DFT results

Calculations on β-NiZn [Pm-3m] (-3.6% uniaxial strain along [001], other dimensions held) with r2SCAN (remark: doubtful) yield an energy relative to the unstrained cell of 8.678 meV/atom.
Calculations on AsIn4PSb2 [Pm, no. 6] (uniaxial ε_[100] = +2%, ε⊥ = 0) with PBE yield an energy relative to the unstrained cell of 2.486 meV/atom and a uniaxial stress, positive in tension of 1.243 GPa.